Simulation summary

o-HfO₂ (Pca2₁, No. 29), Mg_Hf–Y_Hf complex, ground-state configuration in each charge state / hybrid DFT (HSE06) (remark: not checked against measurements) / (0/-) defect level above the top of the valence band 0.94 eV / pressure coefficient of ε(0/-1) − EV -2 meV/GPa / pressure coefficient of EC − ε(0/-1) 10 meV/GPa